Computed values

[LAK + defect scattering theory] nickel silicide (NiSi) (Pnma, orthorhombic), added P atom, having replaced one Si by kick-out, that Si pushed off its site (remark: not checked against measurements; less reliable, as a host atom has left its site; another form has nearly the same energy): residual resistivity in the dilute limit (averaged over directions) = 33.4 μΩ cm per at.%
[PBEsol + defect scattering theory] LuSi (Cmcm), off-center Cl on Lu's site (remark: not checked against measurements; another form may be the real one): residual resistivity in the dilute limit (averaged over directions) = 68.7 μΩ cm per at.%
[LAK + defect scattering theory] Ta (Im-3m, cubic), nearest-neighbor N_i–V_Ta pair: residual resistivity in the dilute limit = 10.2 μΩ cm per at.%
[LAK + defect scattering theory] intermetallic Al2Ti (Cmmm, orthorhombic), nearest-neighbor N_i–V_Ti pair, in the setting with a < b (remark: not checked against measurements): residual resistivity in the dilute limit (averaged over directions) = 57.8 μΩ cm per at.%
[LAK + defect scattering theory] intermetallic Nb3Al (Pm-3n, cubic), rearranged defect that began as C on Nb's site (remark: not checked against measurements; the lattice has imaginary phonons in one or more functionals; may not be converged with the cell's size; a host atom left its site as it relaxed; may depend on the cell's size): residual resistivity in the dilute limit = 64.6 μΩ cm per at.%
[PBEsol + defect scattering theory] intermetallic RuAl (Pm-3m, cubic), Ar on Ru's site near Ru on Al's site (remark: not checked against measurements; it's magnetic in only some functionals): residual resistivity in the dilute limit = 17.0 μΩ cm per at.%
[RPBE + defect scattering theory] Al3Zr (Pm-3m), interstitial N next to a vacancy of Al (remark: not checked against measurements): residual resistivity in the dilute limit = 12.1 μΩ cm per at.%
[PBEsol + defect scattering theory] nickel silicide (NiSi2) (Fm-3m, cubic), nearest-neighbor W_i–V_Si pair, in a hole beside the vacant site (remark: not checked against measurements; the real crystal may never be dilute in its defects): residual resistivity in the dilute limit = 28.2 μΩ cm per at.%
[RPBE + defect scattering theory] Al6Re (Cmcm), interstitial C next to a vacancy of Al, vacancy on the 8g Al site (remark: not checked against measurements; only the initial slope, as a whole at.% may add far less): residual resistivity in the dilute limit (averaged over directions) = 84.5 μΩ cm per at.%
[LAK + defect scattering theory] cobalt silicide (CoSi2) (Fm-3m, cubic), nearest-neighbor Re_i–V_Co pair, in a hole beside the vacant site (remark: not checked against measurements): residual resistivity in the dilute limit = 22.9 μΩ cm per at.%
[PBEsol + defect scattering theory] rhodium silicide (RhSi) (P2_13, cubic), added Si atom, having replaced one Rh by kick-out, that Rh pushed off its site (remark: not checked against measurements; only the initial slope, as a whole at.% may add far less; may not be converged with the cell's size; a host atom left its site as it relaxed): residual resistivity in the dilute limit = 664 μΩ cm per at.%
[LAK + defect scattering theory] titanium silicide (TiSi2) (Fddd, orthorhombic), S on Si's site near Si on Ti's site, a shortest, b intermediate, c longest (remark: not checked against measurements): residual resistivity in the dilute limit (averaged over directions) = 30.3 μΩ cm per at.%
[r2SCAN + defect scattering theory] CaSi (Cmcm), interstitial C next to a vacancy of Ca, in a hole beside the vacant site (remark: not checked against measurements): residual resistivity in the dilute limit (averaged over directions) = 79.9 μΩ cm per at.%, residual resistivity in the dilute limit (along a) = 70.6 μΩ cm per at.%, residual resistivity in the dilute limit (along b) = 120 μΩ cm per at.%, residual resistivity in the dilute limit (along c) = 48.9 μΩ cm per at.%
[r2SCAN + defect scattering theory] intermetallic Ni2Al3 (P-3m1, trigonal), N at a vacancy of Ni near Ni on Al's site, substituting one 2d Al atom (remark: not checked against measurements; another form has nearly the same energy): residual resistivity in the dilute limit (averaged over directions) = 40.0 μΩ cm per at.%, residual resistivity in the dilute limit (along a) = 32.9 μΩ cm per at.%, residual resistivity in the dilute limit (along c) = 54.3 μΩ cm per at.%
[LAK + defect scattering theory] intermetallic Cu2Al3 (P-3m1, trigonal), N at a vacancy of Cu near Cu on Al's site, replacing one 1a Al atom (remark: not checked against measurements; may depend on the cell's size): residual resistivity in the dilute limit (averaged over directions) = 36.4 μΩ cm per at.%
[LAK + defect scattering theory] Al3Ni (Pnma), added Al atom, having taken the site of one Ni, which it pushed off (remark: not checked against measurements; less reliable, as a host atom has left its site): residual resistivity in the dilute limit (averaged over directions) = 21.0 μΩ cm per at.%
[r2SCAN + defect scattering theory] Ru2Si (Pnma), interstitial C next to a vacancy of Ru, vacancy on the 4c Ru site whose nearest neighbor is Si at 2.44 Å, in a hole beside the vacant site (remark: not checked against measurements; only metastable, as the same atoms are lower as a pair): residual resistivity in the dilute limit (averaged over directions) = 62.2 μΩ cm per at.%, residual resistivity in the dilute limit (along a) = 86.3 μΩ cm per at.%, residual resistivity in the dilute limit (along b) = 35.2 μΩ cm per at.%, residual resistivity in the dilute limit (along c) = 65.1 μΩ cm per at.%
[r2SCAN + defect scattering theory] intermetallic CuAl (C2/m, monoclinic), Cl at a vacancy of Cu near Cu on Al's site, substituting one 2d Al atom, β = 125° (remark: not checked against measurements): residual resistivity in the dilute limit (averaged over directions) = 27.6 μΩ cm per at.%, residual resistivity in the dilute limit (along a) = 33.6 μΩ cm per at.%, residual resistivity in the dilute limit (along b) = 24.7 μΩ cm per at.%, residual resistivity in the dilute limit (along c) = 22.8 μΩ cm per at.%
[RPBE + defect scattering theory] tungsten silicide (WSi2) (I4/mmm, tetragonal), nearest-neighbor B_i–V_W pair, in a hole beside the vacant site (remark: not checked against measurements; only the initial slope, as a whole at.% may add far less): residual resistivity in the dilute limit (averaged over directions) = 334 μΩ cm per at.%